DFT results

Within r2SCAN + Landauer transport, interstitial O at the asymmetric 53-degree grain boundary (12 -10 -2 3)/(-4 -6 10 13) in hcp Ru (position 1 in the MLIP stability order of 161 sites (most stable = 1), coverage of 0.77 solute atoms per nm²) (remark: this method missed its lab check on pure metals' clean boundaries) is found to have a specific resistance added to the clean boundary's of 0.038 fΩ m², a specific resistance of 0.825 fΩ m², a mean electron reflection probability (incident from the (12 -10 -2 3) grain) of 53.1 %, a mean electron reflection probability (incident from the (-4 -6 10 13) grain) of 60.2 % and a Landauer conductance per area of 0.6870 ×10¹⁵ S/m².

The band of the bend of OH bonded to two Al and Hf (the lower in wavenumber of 2 such; 2 modes per cell) at the reacting site before the step O-HfCl3* + H2O → O-HfCl2(OH)* + HCl (earlier: HfCl4 binds at O-H and loses Cl as HCl) on hydroxylated alpha-Al2O3 (0001) carrying 15.3 × 10¹⁴ bridging OH/cm² (supercell cross-section 1.4 nm²) was studied in r2SCAN+rVV10 (remark: such values missed their lab check in r2SCAN+rVV10; less sure, as it couples to atoms that were held), where its harmonic wavenumber (intensity-weighted mean) equals 859 cm-1 and its harmonic wavenumber with D in place of H equals 672 cm-1.

A B interstitial defect in quartz (silica) (P3221) (defect charge +2, electron spin 1/2, point symmetry ~C1) was studied in DD-PBE0 on HSE06 geometries (remark: this charge is never the stable one), where its net spin on all the B atoms equals 0.74 electrons, its net spin on all the O atoms equals 0.24 electrons and its net spin on all the Si atoms equals 0.03 electrons.

Within r2SCAN+rVV10, wurtzite AlN with Lu on 33.3% of the cation sites ((0001) film at -2% biaxial strain, one quasi-random Al32Lu16N48 cell) is found to have a density of 6.300 g/cm³, an effective polar phonon frequency (perpendicular to c) of 599 cm-1 and an effective polar phonon frequency (along c) of 520 cm-1.

HfI4 adsorbed on bare C54-TiSi2(001) (coverage 0.64 per nm², intact) was studied in rev-vdW-DF2 (remark: the thin slab distorts; the surface is metastable, as it has a lower form), where its shortest bond from adsorbate Hf to surface Si equals 2.59 Å.

the dissociation step [Co(HO2)(H2O)5]⁺ = [Co(HO2)(OH)(H2O)4] + H⁺ (aqueous) (ligand, in any protonation state: peroxide) was studied in ωB97M-V/SMD//B3LYP-D4 with no outer waters and a literature proton hydration energy (remark: this method missed its lab check; the method's mean absolute error on like measurements is 4.1 log units), where its pKa at 25 °C equals 10.2 and its standard Gibbs energy of reaction at 25 °C equals 58.5 kJ/mol.

Within ωB97M-V//ωB97X-D3(BJ), the gas-phase ion-pair formation e⁻ + Ir(PF3) → Ir⁺ + PF3⁻ + e⁻ (remark: not checked against measurements; a ground state's spin is unsure) is found to have a thermochemical threshold energy at 0 K of 11.64 eV.

A Tc interstitial defect in silicon (charge 0, spin 1/2, about D2d symmetry, nucleus: Tc with 10 Si at 2.43 to 2.74 Å, part of the defect and with the most spin) was studied in HSE06 (remark: sensitive to the k-mesh), where its net spin on the atom (in its Voronoi cell) equals 0.520 electrons, its net s spin on the atom (in its PAW sphere) equals 0.002 electrons, its net p spin on the atom (in its PAW sphere) equals 0.001 electrons and its net d spin on the atom (in its PAW sphere) equals 0.464 electrons.